{"formula": "EuCu4P3", "sg": "P4/mmm", "xc": "SevenNet-0 (machine-learned potential)", "formation energy per atom [eV per atom]": -0.47}
{"formula": "WMoLu2N6", "sg": "#146", "xc": "optB88-vdW", "remark": "doubtful: it includes the strain energy of another functional's geometry", "formation energy per atom [eV per atom]": -1.37}
{"formula": "PbFe3Te2", "sg": "#194", "xc": "optB88-vdW", "remark": "doubtful: it includes the strain energy of another functional's geometry", "formation energy per atom [eV per atom]": 0.20}
{"formula": "AlGaIn3Sb5", "sg": "#44", "xc": "OFR2", "remark": "doubtful: it includes the strain energy of another functional's geometry", "formation energy per atom [eV per atom]": -0.17}
{"formula": "ZnMg2Se2Te", "sg": "#36", "xc": "PET-MAD-S 1.6 (machine-learned potential)", "formation energy per atom [eV per atom]": -1.14}
{"formula": "HgGeS", "sg": "Cmcm", "xc": "DFT (PBEsol)", "formation energy per atom [eV per atom]": -0.13}
{"formula": "NiPt4RuGe4", "sg": "#38", "xc": "AM05", "remark": "doubtful: it includes the strain energy of another functional's geometry", "formation energy per atom [eV per atom]": -0.35}
{"formula": "CdBe4Se5", "sg": "#156", "xc": "DFT (PBEsol)", "formation energy per atom [eV per atom]": -0.67}
{"formula": "Sn2STe", "sg": "P4/mmm", "xc": "SCAN+rVV10", "formation energy per atom [eV per atom]": -0.23}
{"formula": "Pd2Co3Si5", "sg": "#12", "xc": "r2SCAN meta-GGA", "formation energy per atom [eV per atom]": -0.26}
{"formula": "In2Ag3", "sg": "#70", "xc": "r2SCAN meta-GGA", "formation energy per atom [eV per atom]": 0.02}
{"formula": "Al2Cu4Ru", "sg": "#107", "xc": "optB86b-vdW", "remark": "doubtful: it includes the strain energy of another functional's geometry", "formation energy per atom [eV per atom]": 0.09}
{"formula": "Al3Cu2Lu", "sg": "#191", "xc": "DFT (PBEsol)", "formation energy per atom [eV per atom]": -0.39}
{"formula": "Sn3Cu3Pd4Ni2", "sg": "#156", "xc": "LAK", "remark": "doubtful: it includes the strain energy of another functional's geometry", "formation energy per atom [eV per atom]": -0.11}
{"formula": "Hg2Zn3SeTe4", "sg": "#160", "xc": "DFT (PBEsol)", "formation energy per atom [eV per atom]": -0.29}
{"formula": "ZnMg2CdS4", "sg": "#156", "xc": "r2SCAN meta-GGA", "formation energy per atom [eV per atom]": -1.27}
{"formula": "Zn3CuPt4", "sg": "#139", "xc": "DFT (PBEsol)", "formation energy per atom [eV per atom]": -0.47}
{"formula": "K2RbP", "sg": "#123", "case": "P4/mmm atomic arrangement with 67% mixed pairs", "xc": "DFT (PBEsol)", "formation energy per atom [eV per atom]": 0.03}
{"formula": "Sc3Y5Sb8", "sg": "#166", "xc": "DFT (PBEsol)", "formation energy per atom [eV per atom]": -1.10}
{"formula": "PdCoSi2", "sg": "#4", "xc": "MACE-MPA-0 (machine-learned potential)", "formation energy per atom [eV per atom]": -0.45}
{"formula": "Ni5Mo", "sg": "#189", "xc": "HSE06 hybrid DFT", "remark": "doubtful: it includes the strain energy of another functional's geometry", "formation energy per atom [eV per atom]": 0.15}
{"formula": "In4ZnP4Se", "sg": "#160", "xc": "r2SCAN meta-GGA", "formation energy per atom [eV per atom]": -0.45}
{"formula": "Al2La2SrGe4", "sg": "#1", "case": "P1 ordering", "xc": "DFT (PBEsol)", "formation energy per atom [eV per atom]": -0.63}
{"formula": "AgBGeO4", "sg": "#82", "xc": "RPA@r2SCAN", "formation energy per atom [eV per atom]": -1.74}
{"formula": "AuMgP", "sg": "#194", "xc": "PET-OMat-S (machine-learned potential)", "formation energy per atom [eV per atom]": -0.30}
{"formula": "CaH2", "sg": "#136", "xc": "r2SCAN meta-GGA", "formation energy per atom [eV per atom]": -0.55, "measured": "CaH2 (Pnma): formation enthalpy -186.2 kJ/mol (298 K)"}
{"formula": "InRu3Ta8", "sg": "#123", "xc": "HSE06 hybrid DFT", "formation energy per atom [eV per atom]": -0.23}
{"formula": "RbKNaSb", "sg": "P-6m2", "xc": "DFT (PBEsol)", "formation energy per atom [eV per atom]": -0.42}
{"formula": "Ga8CoLa2", "sg": "#123", "xc": "r2SCAN meta-GGA", "formation energy per atom [eV per atom]": -0.43}
{"formula": "P13C2", "sg": "#166", "xc": "r2SCAN meta-GGA", "formation energy per atom [eV per atom]": 0.81}
{"formula": "InAlRh4La4", "sg": "#12", "xc": "optPBE-vdW", "formation energy per atom [eV per atom]": -0.78}
{"formula": "Ga4La5", "sg": "#12", "xc": "DFT (PBEsol)", "formation energy per atom [eV per atom]": -0.52}